Simulation summary

r2SCAN+rVV10 predicts that Zr₃TiIn₄Si₆Te₂ (Pm, no. 6) has a mean atomic volume of 21.1 Å³ per atom. r²SCAN predicts that Sn4B2O11 (P2) has a mean atomic volume of 11.5 Å³ per atom. r²SCAN gives NiPd₅Pt₂ (P4/mmm, no. 123) a mean atomic volume of 14.5 Å³ per atom. r²SCAN gives Li₇TlCo₈C₃₂O₃₂ (R3m, no. 160) a mean atomic volume of 17.3 Å³ per atom. r²SCAN predicts that Zr₄Ge₄Sb₃As (P4mm, no. 99) has a mean atomic volume of 20.6 Å³ per atom. r²SCAN predicts that KSr₅Mn₆O₁₈ (P6₃/mcm, no. 193) has a mean atomic volume of 11.6 Å³ per atom. r²SCAN predicts that Fe₃GaB₄ (Pmmm, no. 47) has a mean atomic volume of 8.6 Å³ per atom. r²SCAN predicts that MgCdBe₂Te₄ (Pc, no. 7) has a mean atomic volume of 28.0 Å³ per atom. r²SCAN gives Sr4SnSe2S3 (R-3m) a mean atomic volume of 28.3 Å³ per atom. r2SCAN+rVV10 gives NaSnP (P3m1, no. 156) a mean atomic volume of 25.2 Å³ per atom. r2SCAN+U+rVV10 predicts that Sr₄CuO₂(O₂)₃ (Cc, no. 9) has a mean atomic volume of 14.0 Å³ per atom. r2SCAN+rVV10 predicts that Cs₇TlSbTe₄F₂₃ (P1, no. 1) has a mean atomic volume of 21.8 Å³ per atom. r2SCAN+rVV10 predicts that GeSi₁₃C₁₄ (Pmm2, no. 25) has a mean atomic volume of 10.4 Å³ per atom. HSE06 gives Ba3Hf2O7 (I4/mmm) a mean atomic volume of 15.8 Å³ per atom. r²SCAN predicts that Sm2NiSiF2 (P63/mmc) has a mean atomic volume of 17.1 Å³ per atom. r2SCAN+rVV10 gives Sn₂SbTe (R3m, no. 160) a mean atomic volume of 32.9 Å³ per atom. HSEsol gives MgAl2GeN4 (Cmmm) a mean atomic volume of 8.6 Å³ per atom. r2SCAN+rVV10 predicts that Ba3Sr(O2)4 (Cmmm) has a mean atomic volume of 15.7 Å³ per atom. r2SCAN+D4 predicts that TiNbSe₄ (P2/m, no. 10) has a mean atomic volume of 22.3 Å³ per atom. r2SCAN+rVV10 gives NiPSe (Pbcn, no. 60) a mean atomic volume of 17.1 Å³ per atom. vdW-DF3-opt2 gives BaPb₂As₂ (R-3m, no. 166) a mean atomic volume of 31.9 Å³ per atom. r²SCAN gives NaLiSr₄Co₁₆Al₁₂Si₄ (P4mm, no. 99) a mean atomic volume of 15.8 Å³ per atom. r²SCAN gives KVO₂(OH)₂ (P2₁, no. 4) a mean atomic volume of 13.6 Å³ per atom. GGA-PBEsol predicts that Ta₃AuC₂ (P6₃/mmc, no. 194) has a mean atomic volume of 13.4 Å³ per atom.